Compound, Symmetry, Case, Functional, Result
C14 MgCo2, P63/mmc, (10-10) surface, r2SCAN, E_surf 1.55 J/m2
C2PdTi3, P63/mmc, -, r2SCAN, heat of formation -0.87 eV atom⁻¹
Al4CO4, Cmc21, -, Boltzmann equation in r2SCAN, "fractional contribution of intermode tunnelling to κ_ph at room temperature from the phonon Boltzmann equation in r2SCAN 0.55 %; lattice thermal conductivity anisotropy ratio κ_max/κ_min at room temperature (BTE, r2SCAN) 1.61; 300 K lattice thermal conductivity (LTC) in the lowest-κ direction from r2SCAN Boltzmann transport calculations 37.10 W/(m·K); mean relative spectral width of the phonon modes at room temperature from Boltzmann transport theory at the r²SCAN level 0.39 %; average κ_L (r2SCAN, 300 K) 47.73 W/(m·K)"
Be2OsTi, Fm-3m, -, r2SCAN, magnetic moment per atom 0.00 μB per atom